Computed values

a neutral Sb atom interacting with a neutral Ba atom in vacuum (lowest electronic state found, unrestricted calculation) was studied in scalar-relativistic r²SCAN, where its net number of unpaired spins (0.8 Å apart) equals 5, its net number of unpaired spins (1 Å apart) equals 1, its net number of unpaired spins (1.1 Å apart) equals 1, its net number of unpaired spins (1.2 Å apart) equals 1, its net number of unpaired spins (1.3 Å apart) equals 1 and its net number of unpaired spins (1.4 Å apart) equals 1.